crystal & symmetry & method & elastic shear modulus [GPa] & modulus of elasticity in tension [GPa] & Poisson's ratio & density [g/cm3] & bulk modulus [GPa] & universal anisotropic index \\
\hline
rhombohedral Sr2CuGa & #160 & r2SCAN+rVV10 & 10.2 & 26.4 & 0.30 & 3.92 & 20.6 & 2.0 \\
tetragonal DyRu2P2 & #139 & r2SCAN & 109 & 272 & 0.24 & 9.16 & 175 & 0.25 \\
BiCuO2 & P21/m & r2SCAN+rVV10 & 23.2 & 61.2 & 0.32 & 8.05 & 52.9 & 2.3 \\
Zr4SiC2Sb & P-6m2 & r2SCAN & 73.7 & 190 & 0.29 & 6.55 & 149 & 0.63 \\
HfNI & R-3m & r2SCAN+rVV10 & 28.1 & 71.9 & 0.28 & 8.58 & 42.6 & 4.8 \\
Ag4CdGe2S7 & Cc & r2SCAN & 14.8 & 40.6 & 0.37 & 4.78 & 52.5 & 0.29 \\
tetragonal Ba2AuScO4 & #123 & r2SCAN & 36.3 & 96.8 & 0.33 & 6.79 & 96.7 & 3.4 \\
tetragonal ZrNb4Ir5 & #123 & r2SCAN & 95.2 & 254 & 0.34 & 14.6 & 257 & 0.55 \\